formula, symmetry, system, functional, E_f [eV]
Ti5Nb3C4, Cm, "point defect Va_Nb^0 (site 2 of 2), 24-atom supercell, referenced to the pure elements", MACE-MPA-0 (machine-learned potential), 3.79
Bi4As2S3, P-3m1, "neutral S vacancy (3-fold site), 36-atom cell, from the pure elements", r²SCAN+D3(BJ), 1.80